Simulation summary

Sc₆Ag₅In (#65) / r²SCAN / indium electric field gradient (V_zz) -1.93 ×10²¹ V/m² / electric field gradient asymmetry η at the indium nucleus 0.35 / modulus of the indium nuclear quadrupole coupling e²Qq/h 36.0 MHz / In NQR frequency ν_NQR (highest line) 5.93 MHz
TiV (#129) / r²SCAN / titanium electric field gradient (V_zz) 1.59 ×10²¹ V/m² / electric field gradient asymmetry η at the titanium nucleus 0.73 / modulus of the titanium nuclear quadrupole coupling e²Qq/h 9.52 MHz / Ti NQR frequency ν_NQR (highest line) 1.92 MHz / vanadium electric field gradient (V_zz) 0.70 ×10²¹ V/m² / electric field gradient asymmetry η at the vanadium nucleus 0.71
FrCm₂Cl₈ (#65) / r²SCAN+rVV10 / francium electric field gradient (V_zz) 13.0 ×10²¹ V/m² / electric field gradient asymmetry η at the francium nucleus 0.09
Rb₆Au₃ICl₂ (#12) / r²SCAN+rVV10 / iodine electric field gradient (V_zz) 2.31 ×10²¹ V/m² / electric field gradient asymmetry η at the iodine nucleus 0.94 / modulus of the iodine nuclear quadrupole coupling e²Qq/h 38.4 MHz / I NQR frequency ν_NQR (highest line) 10.3 MHz / chlorine electric field gradient (V_zz) -0.33 ×10²¹ V/m² / electric field gradient asymmetry η at the chlorine nucleus 0.69
LiSr₃FeO₆ (#167) / r²SCAN+U / lithium electric field gradient (V_zz) -0.129 ×10²¹ V/m² / electric field gradient asymmetry η at the lithium nucleus 0.00 / modulus of the lithium nuclear quadrupole coupling e²Qq/h 0.124 MHz / Li NQR frequency ν_NQR (highest line) 0.062 MHz / strontium electric field gradient (V_zz) -7.16 ×10²¹ V/m² / electric field gradient asymmetry η at the strontium nucleus 0.71
CuGa₅Se₈ (#111) / r²SCAN / copper electric field gradient (V_zz) -1.77 ×10²¹ V/m² / electric field gradient asymmetry η at the copper nucleus 0.00 / modulus of the copper nuclear quadrupole coupling e²Qq/h 9.42 MHz / Cu NQR frequency ν_NQR (highest line) 4.71 MHz
C₁₀H₁₀CdCl₄N₂ (#15) / r²SCAN+rVV10 / nitrogen electric field gradient (V_zz) 1.62 ×10²¹ V/m² / electric field gradient asymmetry η at the nitrogen nucleus 0.13 / modulus of the nitrogen nuclear quadrupole coupling e²Qq/h 0.801 MHz / N NQR frequency ν_NQR (highest line) 0.627 MHz / cadmium electric field gradient (V_zz) 3.08 ×10²¹ V/m² / electric field gradient asymmetry η at the cadmium nucleus 0.54
Rb2NbCl6 (I4/mmm) / r²SCAN+rVV10 / rubidium electric field gradient (V_zz) -0.83 ×10²¹ V/m² / electric field gradient asymmetry η at the rubidium nucleus 0.00 / modulus of the rubidium nuclear quadrupole coupling e²Qq/h 2.66 MHz / Rb NQR frequency ν_NQR (highest line) 1.33 MHz / niobium electric field gradient (V_zz) 11.4 ×10²¹ V/m² / electric field gradient asymmetry η at the niobium nucleus 0.00
ScZnSn2 (P4/mmm) / r²SCAN / scandium electric field gradient (V_zz) -0.14 ×10²¹ V/m² / electric field gradient asymmetry η at the scandium nucleus 0.00 / modulus of the scandium nuclear quadrupole coupling e²Qq/h 0.759 MHz / Sc NQR frequency ν_NQR (highest line) 0.163 MHz / zinc electric field gradient (V_zz) 2.12 ×10²¹ V/m² / electric field gradient asymmetry η at the zinc nucleus 0.00
Tl5At3Br2 (C2/m) / r²SCAN+rVV10 / bromine electric field gradient (V_zz) -2.71 ×10²¹ V/m² / electric field gradient asymmetry η at the bromine nucleus 0.06 / modulus of the bromine nuclear quadrupole coupling e²Qq/h 20.2 MHz / Br NQR frequency ν_NQR (highest line) 10.1 MHz
MnPt₉Zn₂ (#123) / r²SCAN / manganese electric field gradient (V_zz) -0.43 ×10²¹ V/m² / electric field gradient asymmetry η at the manganese nucleus 0.00 / modulus of the manganese nuclear quadrupole coupling e²Qq/h 3.39 MHz / Mn NQR frequency ν_NQR (highest line) 1.02 MHz / zinc electric field gradient (V_zz) 0.00 ×10²¹ V/m²
CsAgHfBr₆ (#163) / r²SCAN+rVV10 / hafnium electric field gradient (V_zz) -1.71 ×10²¹ V/m² / electric field gradient asymmetry η at the hafnium nucleus 0.00 / modulus of the hafnium nuclear quadrupole coupling e²Qq/h 139 MHz / Hf NQR frequency ν_NQR (highest line) 29.8 MHz / bromine electric field gradient (V_zz) 13.7 ×10²¹ V/m² / electric field gradient asymmetry η at the bromine nucleus 0.66
CrFe2Ru (P4/mmm) / r²SCAN / ruthenium electric field gradient (V_zz) -3.13 ×10²¹ V/m² / electric field gradient asymmetry η at the ruthenium nucleus 0.00 / modulus of the ruthenium nuclear quadrupole coupling e²Qq/h 34.9 MHz / Ru NQR frequency ν_NQR (highest line) 10.5 MHz
TlAgMoO₅ (#15) / r²SCAN / thallium electric field gradient (V_zz) -53.8 ×10²¹ V/m² / electric field gradient asymmetry η at the thallium nucleus 0.22 / silver electric field gradient (V_zz) -11.2 ×10²¹ V/m² / electric field gradient asymmetry η at the silver nucleus 0.65 / molybdenum electric field gradient (V_zz) 2.27 ×10²¹ V/m² / electric field gradient asymmetry η at the molybdenum nucleus 0.35
TiNb₅Ru₁₀B₄ (#83) / r²SCAN / titanium electric field gradient (V_zz) -1.36 ×10²¹ V/m² / electric field gradient asymmetry η at the titanium nucleus 0.00 / modulus of the titanium nuclear quadrupole coupling e²Qq/h 8.11 MHz / Ti NQR frequency ν_NQR (highest line) 1.74 MHz / boron electric field gradient (V_zz) -0.11 ×10²¹ V/m² / electric field gradient asymmetry η at the boron nucleus 0.93
Y₃InSe₆ (#36) / r²SCAN+rVV10 / indium electric field gradient (V_zz) -6.93 ×10²¹ V/m² / electric field gradient asymmetry η at the indium nucleus 0.59 / modulus of the indium nuclear quadrupole coupling e²Qq/h 129 MHz / In NQR frequency ν_NQR (highest line) 20.9 MHz
AcCrUO₆ (#163) / r²SCAN+U / chromium electric field gradient (V_zz) -0.42 ×10²¹ V/m² / electric field gradient asymmetry η at the chromium nucleus 0.00 / modulus of the chromium nuclear quadrupole coupling e²Qq/h 1.54 MHz / Cr NQR frequency ν_NQR (highest line) 0.768 MHz / actinium electric field gradient (V_zz) -20.8 ×10²¹ V/m² / electric field gradient asymmetry η at the actinium nucleus 0.00
NpV2PoO8 (Cm) / r²SCAN+U / polonium electric field gradient (V_zz) -70.7 ×10²¹ V/m² / electric field gradient asymmetry η at the polonium nucleus 0.31
Ag₃Mg₂P₅O₁₆ (#13) / r²SCAN / magnesium electric field gradient (V_zz) 0.79 ×10²¹ V/m² / electric field gradient asymmetry η at the magnesium nucleus 0.30 / modulus of the magnesium nuclear quadrupole coupling e²Qq/h 3.81 MHz / Mg NQR frequency ν_NQR (highest line) 1.12 MHz
YGa2BO6 (C2/c) / r²SCAN / yttrium electric field gradient (V_zz) 14.4 ×10²¹ V/m² / electric field gradient asymmetry η at the yttrium nucleus 0.70 / gallium electric field gradient (V_zz) 8.63 ×10²¹ V/m² / electric field gradient asymmetry η at the gallium nucleus 0.53 / modulus of the gallium nuclear quadrupole coupling e²Qq/h 35.7 MHz / Ga NQR frequency ν_NQR (highest line) 18.7 MHz
Fr₂RuF₆ (#164) / r²SCAN / fluorine electric field gradient (V_zz) 13.8 ×10²¹ V/m² / electric field gradient asymmetry η at the fluorine nucleus 0.33
La6Ni3Ag (P21/m) / r²SCAN / silver electric field gradient (V_zz) 2.50 ×10²¹ V/m² / electric field gradient asymmetry η at the silver nucleus 0.14
MgSnMoO₆ (#102) / r²SCAN / magnesium electric field gradient (V_zz) -0.55 ×10²¹ V/m² / electric field gradient asymmetry η at the magnesium nucleus 0.47 / modulus of the magnesium nuclear quadrupole coupling e²Qq/h 2.65 MHz / Mg NQR frequency ν_NQR (highest line) 0.764 MHz / tin electric field gradient (V_zz) -2.91 ×10²¹ V/m² / electric field gradient asymmetry η at the tin nucleus 0.42
LaScMoO6 (P312) / r²SCAN / oxygen electric field gradient (V_zz) 1.33 ×10²¹ V/m² / electric field gradient asymmetry η at the oxygen nucleus 0.67 / modulus of the oxygen nuclear quadrupole coupling e²Qq/h 0.823 MHz / O NQR frequency ν_NQR (highest line) 0.230 MHz